Simulation summary

Calculations on the step along [010] on the Al-ended (100) surface of ruthenium aluminide in Pm-3m (unreconstructed, one layer high, from the vicinal (201) surface with terraces 6.0 Å wide, second lowest-energy edge termination in PBEsol at midway chemical potentials, whose least coordinated atom is Al with 8 neighbours, with 0.5 fewer Al atoms per period than the crystal and its terraces would have, for the Al atom with 11 neighbours within 3.09 Å) with DFT (PBEsol) yield an outward displacement from the bulk position normal to the vicinal surface of -0.02 angstrom and an average bond length change relative to bulk of -0.4 %.